## orthorhombic Sb2Se3 (space group Pnma), sodium interstitial defect
r²SCAN+rVV10 results
Bader charge on Na for defect charge state q = +1: 0.84 e